First-principles data

With DFT-r2SCAN, we obtain for a Hf-for-In substitution in a-InGaZnO<sub>4</sub> (mean over sites, Fermi level at the valence band's top, against hcp Hf and tetragonal In) (remark: the same calculation in HSE06 failed its lab check; a learned potential made the glass) a formation energy of the defect with charge +1 of -6.89 eV.